compound  symmetry  functional  bulk modulus [GPa]  experiment
Ru₂PbO₆  #162  r²SCAN  99  -
LiMg4Pd4GeSb3  Pmm2  r2SCAN+rVV10  76  -
Li2BiInS4  P2/c  r²SCAN  52  -
PdScHo  #62  r²SCAN  78  -
MoV₂N₃  #189  r²SCAN  361  -
Ta₂AlBaTlSi₂O₁₂  #19  r²SCAN  87  -
MoCoTeO₆  #18  r2SCAN+U+rVV10  71  -
LiSrAl2  Cmcm  r2SCAN+rVV10  35  -
Ti₂MgO₄  #76  r2SCAN+U  162  -
V₂O₅  #62  r2SCAN+rVV10  53  V2O5 (Pmmn): bulk modulus 50 GPa
ReTeSe  #216  r²SCAN  81  -
Na2Ca2N  R-3m  r2SCAN+rVV10  21  -
ordered CdSn₀.₂₅Ge₀.₅Si₀.₂₅As₂  #3  r2SCAN+rVV10  64  -
ScCuO₃  #161  r2SCAN+U  174  -
CeBaO₃  #148  r²SCAN  88  -
In₂MgTe₄  #82  r2SCAN+rVV10  28  -
Tl₆Se₃I  #11  r2SCAN+rVV10  21  -
BiPtRa  #187  r2SCAN+rVV10  56  -
AlNi₃LiO₈  #166  r2SCAN+U  135  -
ScZr2N3  P63mc  PBEsol  247  -
PdFeSb₂Te₂  #4  r²SCAN  76  -
Fe₂Mn  #227  r²SCAN  123  -
SnHgMg  #216  r2SCAN+rVV10  47  -
V₂CrLiS₄  #156  r²SCAN  72  -
CaPt3Si  P4mm  r²SCAN  150  -
TcRbN₂  #227  r²SCAN  119  -
CuPbTlSiO₄  #7  r2SCAN+U  24  -
ScAl4C4  P-3m1  r²SCAN  170  -
NbLiB₄  #191  r²SCAN  152  -
In₂CuNaTe₄  #121  r2SCAN+rVV10  38  -
La2Y  Cmcm  PBEsol  32  -
BeSiO₃  #39  r²SCAN  92  -